First-principles data

With r2SCAN with HSE06 band edges, we obtain for a BaMn gate on a-Al2O3 (remark: a learned potential made the glass; doubtful) a p-type Schottky barrier of 5.06 eV.
Calculations on the Al(100) (Fm-3m)/AcOCl(001) (P4/nmm) interface with r2SCAN+rVV10 (remark: this method failed a lab check: work of separation) yield an ideal work of separation of 0.250 J m-2.